Calculated properties

Zr2CrZn3 (R-3m, rhombohedral) was studied in PBEsol+DMFT, where its largest lasting moment of a d shell in the paramagnet equals 1.398 μB, its largest instantaneous moment of a d shell equals 2.536 μB and its mass enhancement of the quasiparticles equals 1.848. Within PBEsol+DMFT, Hf2TiN (P63/mmc) is found to have a largest lasting moment of a d shell in the paramagnet of 0.200 μB, a largest instantaneous moment of a d shell of 1.646 μB and a mass enhancement of the quasiparticles of 1.140. VTlF3 (Pm-3m, cubic) was studied in PBEsol+DMFT, where its largest lasting moment of a d shell in the paramagnet equals 2.961 μB and its largest instantaneous moment of a d shell equals 2.998 μB. Within PBEsol+DMFT, MgTaRh2 (P4/mmm, tetragonal) is found to have a largest lasting moment of a d shell in the paramagnet of 0.078 μB, a largest instantaneous moment of a d shell of 1.165 μB and a mass enhancement of the quasiparticles of 1.070. CrC2 (P6/mmm) was studied in PBEsol+DMFT (remark: not the ground state), where its largest lasting moment of a d shell in the paramagnet equals 2.961 μB and its largest instantaneous moment of a d shell equals 3.353 μB. MnZn3Te4 (P-42m, tetragonal) (under biaxial strain of +1.6% in the (110) plane, other dimensions fixed) was studied in PBEsol+DMFT, where its largest lasting moment of a d shell in the paramagnet equals 4.829 μB and its largest instantaneous moment of a d shell equals 4.847 μB. AuPd (I41/amd, tetragonal) (using the AuCu cell parameters) was studied in PBEsol+DMFT, where its largest lasting moment of a d shell in the paramagnet equals 0.032 μB, its largest instantaneous moment of a d shell equals 0.639 μB and its mass enhancement of the quasiparticles equals 1.045. VGa (Cmcm, orthorhombic) was studied in PBEsol+DMFT, where its largest lasting moment of a d shell in the paramagnet equals 0.277 μB, its largest instantaneous moment of a d shell equals 1.950 μB and its mass enhancement of the quasiparticles equals 1.368. Within PBEsol+DMFT, TaV3N4 (Cmm2, orthorhombic) is found to have a largest lasting moment of a d shell in the paramagnet of 0.081 μB, a largest instantaneous moment of a d shell of 1.671 μB and a mass enhancement of the quasiparticles of 1.221. V3HfCN3 (I4mm, tetragonal) (using the Ti3HfCN3 cell parameters) was studied in PBEsol+DMFT, where its largest lasting moment of a d shell in the paramagnet equals 0.825 μB, its largest instantaneous moment of a d shell equals 1.903 μB and its mass enhancement of the quasiparticles equals 2.164. FeNiAs (P-62m, hexagonal) was studied in PBEsol+DMFT (remark: not the ground state), where its largest lasting moment of a d shell in the paramagnet equals 1.769 μB, its largest instantaneous moment of a d shell equals 2.331 μB and its mass enhancement of the quasiparticles equals 3.919. Within PBEsol+DMFT, L10 TiGa is found to have a largest lasting moment of a d shell in the paramagnet of 0.250 μB, a largest instantaneous moment of a d shell of 1.637 μB and a mass enhancement of the quasiparticles of 1.273. Within PBEsol+DMFT, TiSnTe4 (P3m1) (on the lattice of ZrSnTe4) is found to have a largest lasting moment of a d shell in the paramagnet of 0.119 μB, a largest instantaneous moment of a d shell of 1.498 μB and a mass enhancement of the quasiparticles of 1.049. Mn2CoSn (F-43m) was studied in PBEsol+DMFT, where its largest lasting moment of a d shell in the paramagnet equals 3.559 μB and its largest instantaneous moment of a d shell equals 3.708 μB. CsVTe2 (C2/c, monoclinic) was studied in PBEsol+DMFT, where its largest lasting moment of a d shell in the paramagnet equals 1.742 μB and its largest instantaneous moment of a d shell equals 2.390 μB. Within PBEsol+DMFT, Mn3RuSn8 (P422, tetragonal) is found to have a largest lasting moment of a d shell in the paramagnet of 3.237 μB and a largest instantaneous moment of a d shell of 3.444 μB. α-titanium (biaxially strained by +0.5% in the (10-10) plane) was studied in PBEsol+DMFT, where its largest lasting moment of a d shell in the paramagnet equals 0.148 μB, its largest instantaneous moment of a d shell equals 1.677 μB and its mass enhancement of the quasiparticles equals 1.205. Ti2S (P-3m1, trigonal) (using the Zr2S cell parameters) was studied in PBEsol+DMFT, where its largest lasting moment of a d shell in the paramagnet equals 0.178 μB, its largest instantaneous moment of a d shell equals 1.675 μB and its mass enhancement of the quasiparticles equals 1.314. vanadium(IV) telluride (P-3m1, trigonal) was studied in PBEsol+DMFT, where its largest lasting moment of a d shell in the paramagnet equals 1.224 μB, its largest instantaneous moment of a d shell equals 2.204 μB and its mass enhancement of the quasiparticles equals 2.234. Within PBEsol+DMFT, MnGa2Sn6 (P-62m, hexagonal) (remark: not the ground state) is found to have a largest lasting moment of a d shell in the paramagnet of 3.008 μB and a largest instantaneous moment of a d shell of 3.287 μB. Within PBEsol+DMFT, AgAuNi10 (C2/m, monoclinic) is found to have a largest lasting moment of a d shell in the paramagnet of 0.372 μB, a largest instantaneous moment of a d shell of 1.034 μB and a mass enhancement of the quasiparticles of 2.459. Within PBEsol+DMFT, MnRh2 (C2/m, monoclinic) (using the MnPd2 cell parameters) is found to have a largest lasting moment of a d shell in the paramagnet of 3.839 μB and a largest instantaneous moment of a d shell of 3.972 μB. NbW3 (Fm-3m, cubic) was studied in PBEsol+DMFT, where its largest lasting moment of a d shell in the paramagnet equals 0.067 μB, its largest instantaneous moment of a d shell equals 1.694 μB and its mass enhancement of the quasiparticles equals 1.015. O1-nickel(IV) oxide (P-3m1, trigonal) was studied in PBEsol+DMFT, where its largest lasting moment of a d shell in the paramagnet equals 0.043 μB and its largest instantaneous moment of a d shell equals 1.192 μB.